Simulation summary

crystal  space group  system  functional  result
Ru (elemental ruthenium)  P6_3/mmc  substitutional Si-Si pair on Ru sites, 96-site supercell  r2SCAN  Si-Si distance (in the most stable configuration found) 5.02 Å
third transition state in the aqueous cleavage of the Si-Si bond of Si(OH)3-Si(SiH3)3 (a cluster model of silicon) by HF  -  3 further explicit waters, etchant at 1 mol/L, associative path; at this point: H transfer  B3LYP-D4/C-PCM  Si-Si distance (bond to the leaving group) 4.677 Å; magnitude of the imaginary frequency 607 cm-1
second transition state in the aqueous oxidation of the Si-Si bond of Si(SiH3)3-SiH3 (a cluster model of silicon) by peracetic acid with HF  -  3 further explicit waters, etchant at 1 mol/L, its parts already together, multistep oxidation; at this point: Si-O forms, Si-Si breaks, O-O breaks and H transfer  B3LYP-D4/C-PCM  Si-Si distance (bond to the leaving group) 2.429 Å; magnitude of the imaginary frequency 401 cm-1; Si-O distance (forming bond) 2.623 Å; angle between the forming bond and the bond to the leaving group 43 degrees
SiH(SiH3)2-SiH3 silicon model cluster at the second transition state of aqueous H2O2 oxidation of its Si-Si bond  -  2 further explicit waters, etchant at 1 mol/L, multistep oxidation; at this point: Si-O forms, Si-Si breaks, O-O breaks and H transfer  B3LYP-D4/C-PCM  Si-Si distance (bond to the leaving group) 2.440 Å; magnitude of the imaginary frequency 477 cm-1; Si-O distance (forming bond) 2.572 Å; angle between the forming bond and the bond to the leaving group 42 degrees